## InGaPAs in Pmm2, -1.5% (001) biaxial strain
MACE-MPA-0+D3(BJ) (machine-learned potential) results
energy relative to the unstrained structure: 2.777 meV atom⁻¹
mean in-plane stress (negative in compression): -1.252 GPa